Calculated properties

rev-vdW-DF2 run on trigonal GST-147 finished: lattice constant a = 4.306 angstrom, length of lattice vector c = 23.64 angstrom; vs expt.: a = 4.25, c = 23.852 Å (trigonal)
DFT (PBEsol) run on RuNi (110) surface (space group P4/mmm, no. 123), 10.9 Å thick finished: specific surface energy = 2.93 J m⁻²